## beta-silicon nitride, Rh on the Si site (Rh$_{\mathrm{Si}}$), q = 0, S = 1/2, approximate Cs symmetry
HSE06 results
total nitrogen spin population: 0.39 electrons
total rhodium spin population: 0.57 electrons
total silicon spin population: 0.04 electrons

## baddeleyite (zirconium oxide), N–Nb complex (N$_{\mathrm{O}}$–Nb$_{\mathrm{Zr}}$), q = -1, S = 1/2, 4-fold coordinated O site with a mean Zr–O distance of 2.21 Å, approximate C1 symmetry
PBEsol on HSE06 geometries results
total nitrogen spin population: 0.01 electrons
total niobium spin population: 0.63 electrons
total oxygen spin population: 0.20 electrons
total zirconium spin population: 0.15 electrons

## α-quartz SiO2 (P3221), N on O's site next to interstitial Na, charge -1, spin 1/2, about C1 symmetry
PBEsol on HSE06 geometries results
remark: this charge is never the stable one
total nitrogen spin population: 0.00 electrons
total sodium spin population: 0.12 electrons
total oxygen spin population: 0.43 electrons
total silicon spin population: 0.44 electrons